Crystal; Space group; Case; Method; Formation enthalpy [eV]
Tl2HgSiTe4; I-42m; neutral H interstitial, 32-atom cell, from the pure elements; DFT (PBEsol); 0.78